| compound | space group | system | method | remark | net moment [μB/atom] |
|---|---|---|---|---|---|
| NiIBr | - | sheet | DFT (PBE) | - | 0.7 |
| TaMoIrCo5 | Amm2 | (001) plane strained biaxially by +3% | DFT-LDA | - | 0.1 |
| Ba2FeTaO6 | P4/mmm | - | DFT (PBEsol) | not the ground state | 0.4 |
| FeSeO4 | Cmcm | - | PBE+U | not the ground state | 0.7 |
| FeSi2 | Fmmm | using the FeGe2 cell parameters | RPBE | - | 0.0 |
| Co4BC | I422 | FM | DFT (PBEsol) | - | 0.6 |
| Mn3FeSn2O8 | C2/m | - | r2SCAN meta-GGA | - | 0.1 |
| Fe3Co3Ga2C | P4mm | under 6 GPa | DFT (PBE) | - | 0.8 |